First-principles data

When a surface Ge atom (bonded to 3 Ge; 0.8 Å below the surface's top heavy atom; one of 4 alike) of adsorbate-free Ge(100) with buckled Ge-Ge dimers in a p(2×2) arrangement is calculated with PBEsol ΔSCF on r2SCAN+rVV10 geometries (remark: a 3p hole stands in for the 3d one; less sure, as electrons probably drifted into a level that the hole pulls down), the Ge 3d5/2 core-electron binding energy (CEBE) relative to vacuum after calibration to a single measured line is 33.87 eV and the Ge 3d5/2 binding energy shift relative to the substrate peak is 0.05 eV.

When a surface Ge atom (bonded to F and 5 O; 1.7 Å below the surface's top heavy atom; one of 6 alike) of fluorinated rutile GeO2(110), with 5.6 terminal F and 5.6 bridging F per nm² is calculated with HSE06 ΔSCF on r2SCAN+rVV10 geometries (remark: its lab check passed, but had no case like this; a 3p hole stands in for the 3d one), the Ge 3d5/2 core-electron binding energy (CEBE) relative to vacuum after calibration to a single measured line is 39.91 eV and the Ge 3d5/2 binding energy shift relative to the substrate peak is -0.12 eV.

We ran r2SCAN ΔSCF on r2SCAN+rVV10 geometries on a surface Ge atom (bonded to 3 Si, and to C of the adsorbate; 0.5 Å below the adsorbate-free surface's top heavy atom) beside intact adsorbed hexafluoroacetylacetone (enol) on clean p(2×2)-reconstructed Si₀.₅Ge₀.₅(100) surface with asymmetric dimers (θ = 0.82 nm⁻²) (remark: its lab check passed, but had no case like this; one random arrangement of the alloy; a 3p hole stands in for the 3d one) and found that its Ge 3d5/2 core-level binding energy (CLBE, from the surface's pre-adsorption vacuum level, aligned to one measured peak) is 34.17 eV, its Ge 3d5/2 binding energy shift relative to the substrate peak is 0.25 eV, its Ge 3d5/2 BE shift from the substrate line (initial-state part only) is 0.09 eV and its Ge 3d5/2 final-state shift vs. the substrate line is 0.16 eV.

We ran HSE06 ΔSCF on r2SCAN+rVV10 geometries on a Ge atom (bonded to 4 F, and to O of the surface) of intact adsorbed GeF4 on α-cristobalite SiO2(101) with 4.9 single silanols per nm² (coverage 0.61 per nm²) (remark: its lab check passed, but had no case like this; a 3p hole stands in for the 3d one; at best metastable, as a reacted form is lower) and found that its Ge 3d5/2 core-level binding energy (CLBE, from the surface's pre-adsorption vacuum level, aligned to one measured peak) is 39.52 eV.